Crystal; Symmetry; Theory; min. optical phonon freq. at Γ (imag. as negative) [cm^-1]
Hg₃SnSe₂Te₂; Fmm2; PBEsol; 25.97